gaseous n-C5H12, name: pentane by binary-encounter-Bethe (BEB) theory on Hartree-Fock orbitals with an ωB97M-V threshold (remark: not checked against measurements) → ⟨σ_ion v⟩ for Maxwellian electrons at kT_e = 2 eV 1.6e-16 m³/s, ⟨σ_ion v⟩ for Maxwellian electrons at kT_e = 3 eV 1.7e-15 m³/s, ⟨σ_ion v⟩ for Maxwellian electrons at kT_e = 5 eV 1.4e-14 m³/s, ⟨σ_ion v⟩ for Maxwellian electrons at kT_e = 10 eV 8.5e-14 m³/s
gaseous SiMe2(NH2), name: amidodimethylsilicon by binary-encounter-Bethe (BEB) theory on Hartree-Fock orbitals with an ωB97M-V threshold (remark: not checked against measurements) → ⟨σ_ion v⟩ for Maxwellian electrons at kT_e = 2 eV 8.2e-16 m³/s, ⟨σ_ion v⟩ for Maxwellian electrons at kT_e = 3 eV 4.1e-15 m³/s, ⟨σ_ion v⟩ for Maxwellian electrons at kT_e = 5 eV 2e-14 m³/s, ⟨σ_ion v⟩ for Maxwellian electrons at kT_e = 10 eV 9e-14 m³/s
gaseous Ru(CO)3(tBu-dad), name: tricarbonyl(1,4-di-tert-butyl-1,4-diazabutadiene)ruthenium by binary-encounter-Bethe (BEB) theory on Hartree-Fock orbitals with an ωB97M-V threshold (remark: not checked against measurements; Hartree-Fock's electronic state may differ from DFT's) → ⟨σ_ion v⟩ for Maxwellian electrons at kT_e = 2 eV 1.3e-15 m³/s, ⟨σ_ion v⟩ for Maxwellian electrons at kT_e = 3 eV 7.9e-15 m³/s, ⟨σ_ion v⟩ for Maxwellian electrons at kT_e = 5 eV 4.7e-14 m³/s, ⟨σ_ion v⟩ for Maxwellian electrons at kT_e = 10 eV 2.5e-13 m³/s
gaseous SiH2ClBr, name: bromochlorosilane by binary-encounter-Bethe (BEB) theory on Hartree-Fock orbitals with an ωB97M-V threshold (remark: not checked against measurements) → ⟨σ_ion v⟩ for Maxwellian electrons at kT_e = 2 eV 2.2e-16 m³/s, ⟨σ_ion v⟩ for Maxwellian electrons at kT_e = 3 eV 2.1e-15 m³/s, ⟨σ_ion v⟩ for Maxwellian electrons at kT_e = 5 eV 1.5e-14 m³/s, ⟨σ_ion v⟩ for Maxwellian electrons at kT_e = 10 eV 7.8e-14 m³/s
gaseous HfCl2(OMe), name: dichloro(methoxo)hafnium by binary-encounter-Bethe (BEB) theory on Hartree-Fock orbitals with an ωB97M-V threshold (remark: not checked against measurements; Hartree-Fock's electronic state may differ from DFT's) → ⟨σ_ion v⟩ for Maxwellian electrons at kT_e = 2 eV 5.4e-16 m³/s, ⟨σ_ion v⟩ for Maxwellian electrons at kT_e = 3 eV 3.5e-15 m³/s, ⟨σ_ion v⟩ for Maxwellian electrons at kT_e = 5 eV 2e-14 m³/s, ⟨σ_ion v⟩ for Maxwellian electrons at kT_e = 10 eV 1e-13 m³/s
gaseous W(tBu)F5, name: (tert-butyl)pentafluorotungsten by binary-encounter-Bethe (BEB) theory on Hartree-Fock orbitals with an ωB97M-V threshold (remark: not checked against measurements; Hartree-Fock's electronic state may differ from DFT's) → ⟨σ_ion v⟩ for Maxwellian electrons at kT_e = 2 eV 1.2e-16 m³/s, ⟨σ_ion v⟩ for Maxwellian electrons at kT_e = 3 eV 1.3e-15 m³/s, ⟨σ_ion v⟩ for Maxwellian electrons at kT_e = 5 eV 1.2e-14 m³/s, ⟨σ_ion v⟩ for Maxwellian electrons at kT_e = 10 eV 8.2e-14 m³/s
gaseous Ta(NtBu)F2, name: (tert-butylimido)difluorotantalum by binary-encounter-Bethe (BEB) theory on Hartree-Fock orbitals with an ωB97M-V threshold (remark: not checked against measurements; Hartree-Fock's electronic state may differ from DFT's) → ⟨σ_ion v⟩ for Maxwellian electrons at kT_e = 2 eV 3.9e-16 m³/s, ⟨σ_ion v⟩ for Maxwellian electrons at kT_e = 3 eV 3e-15 m³/s, ⟨σ_ion v⟩ for Maxwellian electrons at kT_e = 5 eV 2e-14 m³/s, ⟨σ_ion v⟩ for Maxwellian electrons at kT_e = 10 eV 1.1e-13 m³/s
gaseous (CF3)2C=CH2, name: hexafluoroisobutene by binary-encounter-Bethe (BEB) theory on Hartree-Fock orbitals with an ωB97M-V threshold (remark: not checked against measurements) → ⟨σ_ion v⟩ for Maxwellian electrons at kT_e = 2 eV 4.2e-17 m³/s, ⟨σ_ion v⟩ for Maxwellian electrons at kT_e = 3 eV 5.1e-16 m³/s, ⟨σ_ion v⟩ for Maxwellian electrons at kT_e = 5 eV 5.3e-15 m³/s, ⟨σ_ion v⟩ for Maxwellian electrons at kT_e = 10 eV 4.3e-14 m³/s
gaseous Ti(OMe)3(SMe), name: (methanethiolato)trimethoxotitanium by binary-encounter-Bethe (BEB) theory on Hartree-Fock orbitals with an ωB97M-V threshold (remark: not checked against measurements; Hartree-Fock's electronic state may differ from DFT's) → ⟨σ_ion v⟩ for Maxwellian electrons at kT_e = 2 eV 6.7e-16 m³/s, ⟨σ_ion v⟩ for Maxwellian electrons at kT_e = 3 eV 4.7e-15 m³/s, ⟨σ_ion v⟩ for Maxwellian electrons at kT_e = 5 eV 2.8e-14 m³/s, ⟨σ_ion v⟩ for Maxwellian electrons at kT_e = 10 eV 1.5e-13 m³/s
gaseous TeBr3, name: tellurium tribromide by binary-encounter-Bethe (BEB) theory on Hartree-Fock orbitals with an ωB97M-V threshold (remark: not checked against measurements) → ⟨σ_ion v⟩ for Maxwellian electrons at kT_e = 2 eV 5.7e-16 m³/s, ⟨σ_ion v⟩ for Maxwellian electrons at kT_e = 3 eV 4.5e-15 m³/s, ⟨σ_ion v⟩ for Maxwellian electrons at kT_e = 5 eV 2.8e-14 m³/s, ⟨σ_ion v⟩ for Maxwellian electrons at kT_e = 10 eV 1.3e-13 m³/s
gaseous Zr(NMe2)2, name: bis(dimethylamido)zirconium by binary-encounter-Bethe (BEB) theory on Hartree-Fock orbitals with an ωB97M-V threshold (remark: not checked against measurements; its ionization threshold is unsure; Hartree-Fock's electronic state may differ from DFT's; a ground state's spin is unsure; spin-contaminated) → ⟨σ_ion v⟩ for Maxwellian electrons at kT_e = 2 eV 2.8e-15 m³/s, ⟨σ_ion v⟩ for Maxwellian electrons at kT_e = 3 eV 1.1e-14 m³/s, ⟨σ_ion v⟩ for Maxwellian electrons at kT_e = 5 eV 4.5e-14 m³/s, ⟨σ_ion v⟩ for Maxwellian electrons at kT_e = 10 eV 1.8e-13 m³/s
gaseous YCl3(AsH3), name: (arsine)trichloroyttrium by binary-encounter-Bethe (BEB) theory on Hartree-Fock orbitals with an ωB97M-V threshold (remark: not checked against measurements; its ionization threshold is unsure; Hartree-Fock's electronic state may differ from DFT's) → ⟨σ_ion v⟩ for Maxwellian electrons at kT_e = 2 eV 3.5e-16 m³/s, ⟨σ_ion v⟩ for Maxwellian electrons at kT_e = 3 eV 3.5e-15 m³/s, ⟨σ_ion v⟩ for Maxwellian electrons at kT_e = 5 eV 2.5e-14 m³/s, ⟨σ_ion v⟩ for Maxwellian electrons at kT_e = 10 eV 1.3e-13 m³/s